First-principles data

compound  space group  method  E_f [eV/atom]
trigonal O8Si3Ti  P3, no. 143  SevenNet-l3i5 (machine-learned potential)  -2.84